{"formula": "hexagonal TaNbC2", "sg": "P-6m2, #187", "case": "sheared by +4.5% between the [11-20] and [1-100] axes", "xc": "rev-vdW-DF2", "electronic DOS in a window of about ±0.2 eV centered on the Fermi energy [states/eV per atom]": 0.809, "⟨vF⟩ [10⁵ m/s]": 3.435}